Simulation summary

PBEsol gives ordered Ga0.75Al0.25As0.25Sb0.5P0.25 (space group Pm) a volume of 25 Å³ per atom.
PET-OMat-S (machine-learned potential) predicts that BiIn2LaTe2S2 (space group P2/m) has a bulk modulus of 31 GPa.
PET-OMAD-S (machine-learned potential) gives GaYO2S (space group P4mm) an elastic constant C44 of 36.75 GPa, a Poisson's ratio (Hill average) of 0.290, a longitudinal speed of sound in a polycrystal of 6.077 km/s, a transverse speed of sound in a polycrystal of 3.307 km/s and an elastic Debye temperature of 443.1 K.
r²SCAN gives WYMgBaO6 (space group Cm) a lowest optical phonon at the zone centre (negative if imaginary) of 122.2 cm⁻¹.
HSE06 predicts that NiPdF6 (space group R-3) has a calculated band gap of 3.6 eV.
r2SCAN+SOC gives ZnAlRu3Ta (space group I4/mmm) a volume of 14 Å³ per atom.
PET-MAD-S 1.6 (machine-learned potential) predicts that InAl3As2SbP (space group Pm) (on the lattice of InGa3As2SbP) has a lowest optical phonon at the zone centre (negative if imaginary) of 44.82 cm⁻¹.
LDA predicts that PbCd2MgSSe3 (space group Pm) has a volume of 26 Å³ per atom.
HSE06+BSE predicts that ordered Mg0.5Zn0.5O (space group Pmmn) has a refractive index at 589 nm with excitons of 1.979.
HSE06 predicts that MgPb2S3 (space group P-3m1) has an energy of formation of -0.8 eV per atom.
PET-OMAD-S (machine-learned potential) gives Ga2ZnSiAs4 (space group I-42m) (under biaxial strain of +2% in the (100) plane) a lowest optical phonon at the zone centre (negative if imaginary) of 75.37 cm⁻¹.
PBEsol+SOC gives Bi2FeBa3O9 (space group P-3m1) a net moment of 0.3 μB per atom.
rVV10 predicts that ordered PtS0.6SeTe0.4 (space group P3m1) (remark: without LO-TO splitting) has a top optical phonon of 283 cm⁻¹.
HSE06 predicts that Hf2S (space group P63/mmc) (uniaxial [11-20] strain of -1.2%) has an energy relative to the unstrained cell of 1.737 meV/atom and a uniaxial stress, positive in tension of -2.384 GPa.
r²SCAN predicts that L12 MnNi3 (space group Pm-3m) (+1% uniaxial strain along [110]) has a density of 8.549 g/cm³, a mean distance to the nearest neighbour of 2.508 Å, a shortest distance from Mn to its first shell of neighbours of 2.508 Å, a longest distance from Mn to its first shell of neighbours of 2.534 Å and a mean transverse strain of -0.260 %.
HISS predicts that CoGa2Se4 (space group I-42m) (+1.5% biaxial strain in the (001) plane, other dimensions held) has a largest spin moment on one atom of 2.652 μB, an energy relative to the unstrained cell of 3.852 meV/atom and a mean in-plane stress, positive in tension of 1.670 GPa.
BEEF-vdW gives PtMoNbTi (space group F-43m) (cell parameters taken from TiNbMoCo) (remark: without LO-TO splitting) a top optical phonon of 254 cm⁻¹.
MACE-MPA-0 (machine-learned potential) predicts that Ir3CoNb4 (space group I4/mmm) has a shear modulus (Hill average) of 83.14 GPa, a Young's modulus (Hill average) of 222.7 GPa, a highest zone-centre vibration of the computed cell of 234.1 cm⁻¹, an energy of mixing from NbIr and NbCo in the P4/mmm structure of 8.989 meV/atom, a Poisson's ratio (Hill average) of 0.339 and a longitudinal speed of sound in a polycrystal of 5.072 km/s.
r²SCAN predicts that SrCdSi (space group I-4m2) has a resistivity from phonons at 300 K (in the basal plane) of 52.42 μΩ cm, a resistivity from phonons at 300 K (along c) of 140.1 μΩ cm, an electron-phonon coupling constant λ of 0.483 and an electrons' mean free path at 300 K of 4.161 nm.
PBEsol gives ordered SrCaMg0.5Cd0.5AsSb (space group Cm) a volume of 29 Å³ per atom.
r²SCAN gives Cu2GeTe3 (space group Imm2) (remark: without LO-TO splitting) a top optical phonon of 220 cm⁻¹.
PBEsol gives TaIrGe (space group F-43m) a bulk modulus of 216 GPa.
MACE-MPA-0 (machine-learned potential) predicts that Sn2Pr2O5S2 (space group I4/mmm) has a shear modulus (Hill average) of 51.07 GPa, a Young's modulus (Hill average) of 133.5 GPa, an elastic constant C11 of 185.9 GPa, an elastic constant C12 of 63.41 GPa, an elastic constant C13 of 85.92 GPa and an elastic constant C33 of 201.4 GPa.
SCAN predicts that ordered Zr0.25Ti0.75CoSi (space group I4mm) (remark: doubtful: it includes the strain energy of another functional's geometry) has an energy of formation of -0.8 eV per atom.